Calculated properties

According to HSE06, the (010) surface of MnPt2Zn8 [Immm] (3.5 Å film) (remark: not the ground state; doubtful: it includes the strain energy of another functional's geometry) has a specific surface energy of 0.85 J/m2.
At the rev-vdW-DF2 level, a sheet of Ge4SSe3 [Cmc21] (2 layers) (remark: doubtful) shows a CBM depth below vacuum of 3.76 eV.
At the PBEsol level, germanium at the indium position in Hf1 In2 Pd1 [P4/mmm, no. 123] (1 out of 16) shows a substitution energy E_sub of 0.09 eV.
According to LDA, a sheet of SbInSeTe2 [R3m] (1 layer) (remark: doubtful) has a VBM depth below vacuum of 4.95 eV.
According to optB86b-vdW, Te3 Zr1 [P2_1/m, no. 11] has an electronic DOS in a window of about ±0.4 eV centered on the Fermi energy of 0.310 states/eV per atom.
At the AM05 level, Bi substituting for Se (site 1 of 3) in Cu3SbSe4 [Pmn21] (1 in 16) shows an electronic DOS in a window of about ±0.4 eV centered on the Fermi energy of 0.443 states/eV per atom.
At the HSE06 level, Si substituting for As in In2AlN2As [P3m1] (1 in 4) shows an electronic DOS in a window of about ±0.4 eV centered on the Fermi energy of 0.098 states/eV per atom.
According to rev-vdW-DF2, Ag2 Ca3 Zn1 [Cmmm, no. 65] (remark: doubtful: it includes the strain energy of another functional's geometry) has an E_f of -0.30 eV per atom.
At the r2SCAN level, the (001) surface of MgRhZn [I4/mmm] (13.6 Å film) shows a calculated energy band gap of 0.00 eV.
At the TM level, Pt3 S2 Se3 Te1 [Cm, no. 8] (remark: doubtful: it includes the strain energy of another functional's geometry) shows an E_f of -0.35 eV per atom.
At the r2SCAN+rVV10 level, Sc8Fe2InGa5 [I4/mmm] shows an average volume per atom of 17.9 Å^3/atom.
According to r2SCAN, a (11-20) slab of ordered Zr0.5Ti0.5As [R3m, no. 160] (thickness t = 5.5 Å) has a specific surface energy of 1.42 J/m2.